Task: estimate the PBEsol on r²SCAN geometries result for Hf on W's site in amorphous WSi2 (mean over sites) (remark: not checked against measurements; a learned potential made the glass; other atoms move most in some hops; sites were chosen for an easy hop of the host's atom).
Answer: barrier to hop into a neighbouring W vacancy 0.77 eV

Task: estimate the RPBE on r²SCAN geometries result for an Sb atom occupying an W site in amorphous Ta40W35Si25 (arithmetic mean over sites) (remark: not checked against measurements; a learned potential made the glass; some hops end in hardly any well; only 1 site gave a value; sites were chosen for an easy hop of the host's atom).
Answer: barrier to hop into a neighbouring W vacancy 0.79 eV and activation energy of the vacancy hop relative to W's own (barrier difference less binding) -2.07 eV

Task: estimate the r2SCAN result for an In atom occupying an W site in amorphous Ru46W28N26 (arithmetic mean over sites) (remark: not checked against measurements; a learned potential made the glass; some hops end in hardly any well; only 2 sites gave a value; sites were chosen for an easy hop of the host's atom).
Answer: barrier to hop into a neighbouring W vacancy 1.73 eV

Q: What does RPBE on r²SCAN geometries give for an Au atom occupying an W site in amorphous W50Si20N30 (arithmetic mean over sites) (remark: not checked against measurements; a learned potential made the glass; only 2 sites gave a value; sites were chosen for an easy hop of the host's atom)?
A: The barrier to hop into a neighbouring W vacancy is 0.42 eV.